We ran revPBE on a freestanding sheet of GeBi2Te4 (remark: doubtful) and found that its ionization potential (IP) is 4.6 eV.

When a sheet of GeSb2S4 (+1% biaxial strain in its plane) is calculated with r²SCAN (remark: doubtful), the ionization potential (IP) is 5.1 eV.

We ran PW91 on a freestanding sheet of Mg2SiSe6S (remark: doubtful) and found that its ionization potential (IP) is 6.1 eV.

We ran r²SCAN on a sheet of WSSe (remark: doubtful) and found that its ionization potential (IP) is 6.0 eV.

When a freestanding sheet of GaI3 (on the lattice of InI3) is calculated with HSE06+D3(BJ), the ionization potential (IP) is 7.2 eV.

When a freestanding sheet of CrSnTe3 is calculated with LDA, the ionization potential (IP) is 5.2 eV.

We ran HSEsol on a freestanding sheet of PbBi2Te4 and found that its ionization potential (IP) is 5.7 eV.

When a freestanding sheet of BiSbIBr5 is calculated with LDA (remark: doubtful), the ionization potential (IP) is 7.1 eV.

When a freestanding sheet of HfPt3Se8 is calculated with PBEsol, the ionization potential (IP) is 5.2 eV.

When a freestanding sheet of MoTe2 (+1.6% uniaxial strain in its plane, at right angles to a shortest lattice vector) is calculated with LDA, the ionization potential (IP) is 5.1 eV.

When a freestanding sheet of PtS2 is calculated with PBEsol, the ionization potential (IP) is 6.4 eV.

We ran rev-vdW-DF2 on a freestanding sheet of AlN (+1.6% biaxial strain in its plane) and found that its ionization potential (IP) is 5.5 eV.

When a sheet of Sn5S9Se is calculated with PBEsol (remark: doubtful), the ionization potential (IP) is 6.4 eV.

When a freestanding sheet of TiSnS4 is calculated with r²SCAN, the ionization potential (IP) is 6.5 eV.

We ran PBE+D3 on a sheet of GaSe (on the lattice of GaTe) and found that its ionization potential (IP) is 5.4 eV.

When a freestanding sheet of Sb2S3 (+0.75% biaxial strain in its plane) is calculated with PBEsol, the ionization potential (IP) is 5.4 eV.

We ran PBE on a freestanding sheet of HfZrN2I2 and found that its ionization potential (IP) is 5.1 eV.

We ran PBEsol on a sheet of CdSMoO6 and found that its ionization potential (IP) is 8.7 eV.

When a sheet of HfZrSe4 (+3% uniaxial strain along a shortest lattice vector) is calculated with LDA, the ionization potential (IP) is 5.6 eV.

We ran PBE on a freestanding sheet of PtSe2 and found that its ionization potential (IP) is 5.7 eV.

We ran LDA on a freestanding sheet of WMoO6 (remark: doubtful) and found that its ionization potential (IP) is 8.3 eV.

When a freestanding sheet of Hf3TiS8 (+1% biaxial strain in its plane) is calculated with PBEsol, the ionization potential (IP) is 6.2 eV.

When a freestanding sheet of SnS is calculated with LAK (remark: doubtful), the ionization potential (IP) is 7.0 eV.

When a freestanding sheet of In2SeS is calculated with PBEsol+D3(BJ) (remark: doubtful), the ionization potential (IP) is 6.2 eV.

We ran LDA on a freestanding sheet of InSbSe3 (on the lattice of BiSbSe3) (remark: doubtful) and found that its ionization potential (IP) is 6.0 eV.

When a sheet of BiSbTa2O4S4 is calculated with PBEsol (remark: doubtful), the ionization potential (IP) is 6.2 eV.

We ran r²SCAN on a freestanding sheet of SnZnSe2 (remark: doubtful) and found that its ionization potential (IP) is 6.5 eV.

We ran PBE on a sheet of MnBi2Te4 (+1% biaxial strain in its plane) and found that its ionization potential (IP) is 4.9 eV.

When a freestanding sheet of MgCdCl4 (+4% uniaxial strain in its plane, at right angles to a shortest lattice vector) is calculated with r²SCAN, the ionization potential (IP) is 8.2 eV.

When a freestanding sheet of InSbSTe2 (on the lattice of BiSbSTe2) is calculated with HSE03 (remark: doubtful), the ionization potential (IP) is 6.0 eV.

We ran WC on a freestanding sheet of GeSb2Se2Te2 (+0.75% uniaxial strain along a shortest lattice vector) (remark: doubtful) and found that its ionization potential (IP) is 5.8 eV.

We ran PBEsol on a freestanding sheet of B2PN (-0.8% uniaxial strain along a shortest lattice vector) and found that its ionization potential (IP) is 4.7 eV.